Calculated properties

interstitial Si near the interface of HfO2/SiO2 on Si(001) (1.7 Å into the amorphous SiO2 from interface 2, the first interface of SiO2 with HfO2, bonded to 2 O at charge +2, bonded to 3 O + 1 Si at charge 0) was studied in TASK (remark: one site in one model; includes a wider rearrangement of the stack; not converged with the cell's size; the same calculation in HSE06 missed its lab check), where its transition level above valence band of Si (+2/+1) equals 0.98 eV.